First-principles data

[DFT-r2SCAN] tetragonal CoLi2S4Sn (I-42m, no. 121): hole mass (harmonic mean over directions) = 1.737 m_e, largest spin moment on one atom = 2.431 μB